DFT results

At the LAK on r2SCAN geometries level, an O atom (bonded to 2 Ga and 2 Zn; 3.87 Å from the defect) at an O vacancy (charge +2; the missing O was bonded to 1 Ga and 3 Zn; nearest metals Zn at 1.8 Å, Ga at 2.0 Å, Zn at 2.8 Å, Zn at 2.8 Å and In at 3.5 Å) in amorphous InGaZnO4 of low density (5.24 g/cm³) (remark: such values missed their lab check; a learned potential made the glass; includes a lasting rearrangement of the glass) shows an oxygen-17 quadrupolar coupling C_Q of 2.56 MHz.